Simulation summary

With TASK, we obtain for ZnGeN2 (I-42d, No. 122) an excess of the minimum direct energy gap over Eg (DFT, TASK functional) of 0.00 eV. Calculations on W35C37 (Amm2, No. 38) with DFT-r2SCAN yield an enthalpy of formation of -0.07 eV per atom. With r2SCAN+rVV10, we obtain for Y10O9(O2)6 (P-1) an elongation of the equilibrium crystal shape of 1.34, a Wulff shape flatness of 2, an area fraction of the dominant facet family in the Wulff shape of 54 %, an average surface energy γ_avg of the Wulff particle of 1.04 J m-2, a formation energy of a 5 nm nanoparticle of -3.035 eV per atom and a sphericity (Wulff construction) of 0.76. Calculations on In2HfSe3 (C2/m, No. 12) with r2SCAN+rVV10 yield a bulk elastic modulus of 40 GPa. With DFT-r2SCAN, we obtain for Ba2AlTaO6 (P63/mmc) a net magnetic moment μ of 0.00 Bohr magnetons per atom. With DFT-r2SCAN, we obtain for Ti8W17Al7 (Fm-3m, No. 225) a V/N of 15.8 Å³ per atom. Calculations on Ni3CoO6 (Ia-3, No. 206) with DFT-r2SCAN yield a largest site-resolved magnetic moment of 0.92 μB, a μ_0M_s of 0.38 T, an absolute spin polarisation at the Fermi level of 100 % and a lowest energy among non-FM spin configurations, referenced to FM of 5 meV per magnetic atom. With r2SCAN+rVV10, we obtain for Li4Hg16Cd13Mn2Se32 (Cmm2, No. 35) a bulk elastic modulus of 48 GPa.